DFT results

formula, symmetry, system, functional, remark, result
amorphous SiO2 with an areal fluorine density of 4.1 atoms/nm², -, "etch step (*O)2SiF2 + HF(g) + H2O(g) → (*O)SiF3 + *OH + H2O(g) (HF breaking the Si-O back bond, with H2O as the proton's relay; once the site has reacted with 1 HF), site: Si, initial bonds: F 1.56 Å, F 1.57 Å, O 1.60 Å, O 1.60 Å, bond broken: 1.60 Å, cell area: 1.45 nm²", HSE06-D3(BJ)//r²SCAN+rVV10 with a ωB97M-V cluster correction, "not checked against measurements; one patch of a glass that a learned potential made; one site of one small amorphous model; the surface is metastable, as it has a lower form", pre-reaction coadsorption energy of the two molecules (negative values indicate binding) -0.88 eV; reaction energy from separated reactants to separated products -0.64 eV; energy of the adsorbed products relative to the separated reactants -1.14 eV; E_des of the gaseous product 0.50 eV
amorphous In-Ga-Zn oxide (In:Ga:Zn = 10:1:1), -, "O atom (bonded to 2 In and 1 Ga at 1.89 to 2.19 Å), defect-free, quenched sample 5", HSE06 on r²SCAN geometries, such values missed their lab check; a learned potential made the glass, ¹⁷O QCC (C_Q) 5.27 MHz
cubic BAs, F-43m, "Cu on B's site, net spin 1 μB at charge -1 and 0 μB at charge -2", HISS, such values missed their lab check, emission FWHM at 0 K for electron capture in charge state -1 0.13 eV; luminescence band width at 0 K for capture of a hole by the defect with charge -2 0.13 eV
ZnO (P63mc) with P on 2.78% of the Zn sites (1.2×10²¹ cm⁻³), -, "periodic array of neutral dopants, at the undoped r2SCAN lattice, site symmetry m, no spin-orbit coupling", HSE06 on r²SCAN geometries, "not checked against measurements; another form is close in energy, and other methods may prefer it", band velocity at E_F normalised to the undoped value after correction for band folding by the dopant array 0.94; spectral weight retained by the unfolded band at E_F 89 %; P character of the band at the Fermi surface 2.1 %; replaced-atom character of the undoped band at the Fermi surface 1.3 %
W monomer on Ru(0001) with a quarter of the first-layer atoms replaced by Ti, -, -, transition-state theory on PBEsol with r²SCAN+rVV10's prefactor, not checked against measurements; the added element's arrangement is assumed, jump rate per path along the easiest diffusion direction at 25 °C 4.2e-18 s⁻¹; jump rate per path along the easiest diffusion direction at 100 °C 4.3e-12 s⁻¹; jump rate per path along the easiest diffusion direction at 250 °C 3e-05 s⁻¹; jump rate per path along the easiest diffusion direction at 400 °C 0.19 s⁻¹
"SiH2Cl2* → SiH2Cl* + Cl* step on Si-terminated CoSi2(111) at a 1,4-diisopropyl-1,4-diazabutadiene (iPr-dad) precoverage of 0.7 nm⁻²", -, "1.49 nm² cell, iPr-dad: 1,4-diisopropyl-1,4-diazabutadiene", optB88-vdW//rev-vdW-DF2, not checked against measurements, "reaction energy E_rxn, non-interacting separate adsorbates -0.78 eV"
reconstructed OH-terminated amorphous Al2O3 after addition of HCl at 3.6 per nm², -, "recoil ejection of AlCl(OH2) from the surface, single trajectory, recoil energy 10.38 eV, whole AlCl(OH2) group kicked along the outward surface normal, 3 Al–O bonds to the surface, group's Al atom 1.47 Å below the topmost atom, 1.11 nm² cell, 0 K", r²SCAN molecular dynamics, "may be off, as the trajectory didn't conserve energy well; a learned potential made the glass", potential energy change at 141.47 fs 6.26 eV; potential energy change at 189.79 fs 6.82 eV; potential energy change at 247.18 fs 6.72 eV
GaN, P63mc, "Sc on Ga's site at the threading edge (a-type) dislocation, Burgers vector 1/3⟨11-20⟩, line along [0001], glide plane (1-100), core structure: 8 ring, one defect per 10.4 Å of line", dielectric-dependent r²SCAN hybrid on r²SCAN geometries, "the same calculation in r2SCAN missed its lab check in Si; the clean core has a lower form, which was corrected for; the core shifts or is rebuilt, so it depends on the defects' spacing", "defect–dislocation interaction energy at defect charge q = 0, with attraction counted as positive 1.65 eV"
AlSb (F-43m) with a substitutional silicon concentration of 1.1×10²¹ cm⁻³ (6.25% of the aluminum sublattice), -, "ordered neutral dopants, r2SCAN+rVV10 lattice parameters of the pristine host, spin-orbit coupling neglected", HSE06 on r²SCAN geometries, not checked against measurements; its carriers are neither clearly free nor bound, "VBM energy of the doped crystal relative to the pristine VBM, after alignment at the host cores -0.046 eV; unfolded spectral weight of the valence band maximum 99 %; projection of the VBM state onto Si 0.7 %"
single Cr adatom on clean NiAl(110), -, -, RPBE, the same calculation in r2SCAN+rVV10 missed its lab check on metal adatoms, "E_ads (vs. isolated atom, negative = bound) -2.124 eV"
"bare p(2×2) reconstruction of Ge(100), dimers buckled", -, "reaction ZnEt2 → ZnEt* + Et* (dissociative adsorption), slab model with a 1.28 nm² lateral cell", r²SCAN+rVV10, this method missed its lab check on barriers; no saddle was found; the barrier from the intact adsorbed state is unknown, activation barrier relative to the start of the reaction pathway 0.00 eV
non-crystalline In-Zn oxide of metal composition In:Zn = 5:1, -, "O atom (bonded to 4 In; 2.62 Å from the defect) at interstitial H (charge -1; as H on metal; nearest metals In at 1.9 Å, In at 1.9 Å, In at 3.1 Å, In at 3.3 Å and Zn at 3.4 Å)", LAK on r²SCAN geometries, such values missed their lab check; a learned potential made the glass; usually not the lowest form at this charge, ¹⁷O QCC (C_Q) -1.85 MHz
polar Pca2_1 ZrO2(001) slab between the Ta faces of two TaN(111) electrodes shorted together, -, "t_FE = 8 cation layers, B1-TaN strained to the FE lattice, abrupt monodomain model, P vs. cubic fluorite", LDA on r²SCAN+rVV10 geometries, the same calculation in HSE06 missed its lab check; an electrode reconstructed, electron barrier height for polarization directed toward the interface 1.32 eV
Mo (molybdenum), "Im-3m, No. 229", "osmium replacing molybdenum at the 71-degree mixed (1/2)⟨111⟩ dislocation, dislocation with b = 1/2⟨111⟩ lying along ⟨111⟩ in the (110) slip plane, defect–image distance 8.1 Å along the line", PBEsol, the same calculation in r2SCAN missed its lab check in other metals, "defect–dislocation interaction energy, with attraction counted as positive 0.62 eV"
one HF molecule on free-standing monolayer h-BN with a triangular 16-atom hole (ten B and six N) whose 12 rim atoms are replaced by O, -, "the relaxed defect's two sides differ, and one is called the upper, at the transition state for passing through", r²SCAN+rVV10, -, "harmonic frequency of the adsorbate's highest mode (frozen substrate) 3737 1/cm; 2nd highest harmonic wavenumber of the guest with the sheet frozen 660 1/cm; harmonic vib. freq. of the guest (3rd highest, fixed host) 644 1/cm; ω_harm of the guest (frozen membrane, 4th highest mode) 163 1/cm"
amorphous indium gallium zinc oxide with an atomic ratio of In:Ga:Zn = 1:4:1, -, "O atom (bonded to 3 Ga; 3.08 Å from the defect) at interstitial H (charge -1; as H on metal; nearest metals Zn at 1.6 Å, Ga at 1.8 Å, Ga at 2.4 Å, Ga at 2.8 Å and Ga at 2.9 Å)", r2SCAN, "not checked against measurements; a learned potential made the glass; usually not the lowest form at this charge; includes a lasting rearrangement of the glass; without the cell's charged background, about 0.2 eV higher per unit of positive charge; with the core hole its sign may differ", "O 1s binding energy shift in the initial-state approximation, relative to the O mean in the pristine film 0.29 eV; initial-state chemical shift of the O 1s XPS binding energy from the same atom's defect-free value 0.30 eV"
SiFI3* → SiFI2* + I* on the Ni/Si-terminated NiSi(010) surface (lattice parameters b < a < c), -, -, optB88-vdW//rev-vdW-DF2, "the same calculation in rev-vdW-DF2 missed its lab check; it probably has a faster way to split; no saddle, as the path falls straight to the products; a reactant or product has no intact minimum", "apparent barrier along the proposed path, referenced to the gas-phase reactant -1.35 eV"
hafnon (hafnium silicate), -, "(Ti_Hf–F_O) defect complex, charge 0, spin 1/2, about Cs symmetry, nucleus: Si with 4 O at 1.63 to 1.64 Å, 3.58 Å from the atom with the most spin", DD-PBE0 on HSE06 geometries, -, Voronoi spin population of the atom 0.001 electrons
hydroxylated wurtzite ZnO(0001) (5.6 bridging OH/nm²), -, "surface O atom (bonded to H and Zn, and to Al of the adsorbate; donating an H bond to O; 0.5 Å above the adsorbate-free surface's top heavy atom) beside the adsorbed product of the step O-H* + AlMe2(OiPr) → O-AlMe(OiPr)* + CH4, surface concentration Γ = 0.92 nm⁻²", PBEsol ΔSCF on r²SCAN+rVV10 geometries, "its lab check passed, but had no case like this; the slab has an unscreened polarization field; the slab's own field lowers the top's lines by roughly 0.2 eV against the substrate's; the product may have lower forms", "O 1s BE (vs. E_vac of the adsorbate-free surface, one-point calibration to experiment) 534.46 eV; O 1s binding energy shift relative to the substrate peak 0.94 eV"
aqueous dissociation ([Zr(C4H4O6)(H2O)6]^2+ = [Zr(C4H4O6)(OH)(H2O)4]^+ + H2O + H^+), -, "ligand, in any protonation state: L-tartrate", PBE0-D3(BJ)/SMD//B3LYP-D4 with 12 explicit outer waters, the same calculation in ωB97M-V/SMD missed its lab check; the method's mean absolute error on like measurements is 2.2 log units, pKa (25 °C) 2.5
gaseous MnCp(CO)2(NCMe), -, name: (acetonitrile)dicarbonyl(cyclopentadienyl)manganese, B2GP-PLYP-D3(BJ)//ωB97X-D3(BJ), not checked against measurements; the double hybrid and the other functionals disagree, adiabatic ionisation potential (AIP) 7.10 eV
amorphous Ga-Zn oxide (Ga:Zn = 2:1), -, "Ga atom (bonded to 4 O and 1 H; to 5 O without the defect; 1.90 Å from the defect) at an O vacancy holding one H (charge -1; as H on metal; the missing O was bonded to 2 Ga and 2 Zn; nearest metals Ga at 1.6 Å, Ga at 2.1 Å, Zn at 2.4 Å, Zn at 3.3 Å and Zn at 3.4 Å)", r2SCAN, "not checked against measurements; a learned potential made the glass; metals trap two of the electrons; includes a lasting rearrangement of the glass; without the cell's charged background, about 0.2 eV higher per unit of positive charge; with the core hole its sign may differ", "Ga 1s binding energy shift in the initial-state approximation, relative to the Ga mean in the pristine film 0.29 eV; initial-state chemical shift of the Ga 1s XPS binding energy from the same atom's defect-free value 0.51 eV"
aqueous-phase scission of the silicon–oxygen bond in Si(OSiH3)3-OSiH3 (a molecular model for SiO2) by the H2PO4⁻ ion, -, "associative pathway, 3 additional explicit waters, etchant concentration 1 mol/L", ωB97M-V/SMD//B3LYP-D4, this method missed its lab check, "electronic energy change on forming the reactant complex from the isolated reactants -38.9 kJ mol⁻¹; electronic energy of TS1 (Si–O bond formation) relative to the isolated reactants -26.5 kJ mol⁻¹; ΔE_elec of the intermediate (adduct) vs. separated reactants -47.0 kJ mol⁻¹; ΔE(TS2, Si–O cleavage + H transfer) vs. separated reactants -12.5 kJ mol⁻¹; electronic energy of the product complex relative to the isolated reactants -48.8 kJ mol⁻¹"
an O vacancy near the interface of SiO2 on Si0.75Ge0.25(110) strained to Si, -, "2.6 Å into the amorphous SiO2 from interface 2, at a site bonded to 2 Si", r2SCAN, one site in one model; shallow levels aren't counted, equilibrium defect charge state across the full band gap of Si0.75Ge0.25 0.00 e